We ran the study of adsorption in HSE06 (starting from r2SCAN's structures) on a (0001) slab of rhombohedral Ta2Mo2O11 [R-3m, #166] and found that its E_ads of OH (HSE06) is 2.79 eV. We ran r²SCAN on triclinic CaMg15Ge16AsN31 [P1, #1] and found that its volume is 12 Å³/atom.